First-principles data

GW (G0W0 from r2SCAN) gives BaSr2TiSn2O9 [#156] a calculated minimum direct band gap of 5.237 eV.
PBEsol gives In4Al4P3As5 [Cm] an electron band mass of 0.08 m₀.
vdW-DF3-opt2 gives Y2RhSi [#38] a density of states N(E) averaged over approximately E_F ± 0.2 eV of 0.709 states/eV per atom and an average Fermi velocity of 3.013 10⁵ m/s.
r2SCAN+SOC predicts that BaPtZn2Ge [#107] has a density of states N(E) averaged over approximately E_F ± 0.2 eV of 0.380 states/eV per atom.
PET-OMat-S (machine-learned potential) predicts that Zn2PN3 [Cmc21] (+1% uniaxial strain along [100]) has a strain energy E_s of 0.816 meV per atom and a σ_uniaxial (tensile > 0) of 2.435 GPa.
N12-SX predicts that SrHOI [#186] (-3% biaxial strain in the (0001) plane, other dimensions held) has a calculated band gap of 4.72 eV.
HSE06 predicts that Ta2BeCo3 [R-3m] has a density of states N(E) averaged over approximately E_F ± 0.2 eV of 0.537 states/eV per atom, a Voigt–Reuss–Hill shear modulus of 107.4 GPa, a VRH Young's modulus of 281.5 GPa, an elastic stiffness constant C11 of 415.6 GPa, an elastic stiffness constant C12 of 160.4 GPa and an elastic stiffness constant C13 of 160.7 GPa.
r²SCAN gives A15 Nb3Si [#223] (+2% biaxial strain in the (001) plane) a crystallographic density D_x of 7.495 g/cm^3, a mean NN distance of 2.616 Å, a minimum distance from Si to its nearest neighbors of 2.840 Å, a maximum first-shell Si–neighbour separation r_max of 2.897 Å and a (001) out-of-plane strain of -1.405 %. Experiment gives unstrained Nb3Si (Ti3P type, P42/n) a density of 7.52 g/cm³ (from lattice parameters).